Computed values

## α-cristobalite SiO₂(101) surface with 4.9 single silanol groups per nm², band of the rock of CH3 bonded to C (the highest in wavenumber of 5 such; one mode per cell) at the reacting site after the step O-HfCl3* + tBuOH → O-HfCl2(OtBu)* + HCl (earlier: HfCl4 binds at O-H and loses Cl as HCl), in-plane cell area of 1.6 nm²
PBEsol results
remark: such values missed their lab check in r2SCAN+rVV10; the product may have lower forms
ω_harm: 1145 cm⁻¹